First-principles data

Calculations on monoclinic CsAgLaBr$_{6}$ (cesium silver lanthanum bromide) [C2, No. 5] with r²SCAN+rVV10 shifted to the HSE06 gap yield a calculated blueshift of the absorption onset from the bandgap of 0.06 eV, a threshold energy for direct absorption of 10 per micrometer of 1.32 eV, an α$_{direct}$ at λ = 589 nm of 16 per μm and a theoretical maximum power conversion efficiency of a 0.5 μm thick solar cell from direct absorption of 18.7 %.
Calculations on orthorhombic SnGeS$_{2}$ [Pmc2$_{1}$, No. 26] with r²SCAN+rVV10 shifted to the HSE06 gap yield a calculated blueshift of the absorption onset from the bandgap of 0.53 eV, a threshold energy for direct absorption of 10 per micrometer of 2.20 eV, an α$_{direct}$ at λ = 589 nm of 5.8 per μm and a theoretical maximum power conversion efficiency of a 0.5 μm thick solar cell from direct absorption of 17.6 %.
With r²SCAN+U shifted to the HSE06 gap, we obtain for Ag4Mn3O8 [R32] a calculated blueshift of the absorption onset from the bandgap of 0.32 eV, a threshold energy for direct absorption of 10 per micrometer of 2.84 eV, an α$_{direct}$ at λ = 589 nm of 0.38 per μm and a theoretical maximum power conversion efficiency of a 0.5 μm thick solar cell from direct absorption of 15.3 %.
With r²SCAN shifted to the HSE06 gap, we obtain for Ni2W(CN)8 [I4/mcm] a calculated blueshift of the absorption onset from the bandgap of 0.20 eV, a threshold energy for direct absorption of 10 per micrometer of 4.14 eV, an α$_{direct}$ at λ = 589 nm of 0.00 per μm and a theoretical maximum power conversion efficiency of a 0.5 μm thick solar cell from direct absorption of 6.5 %.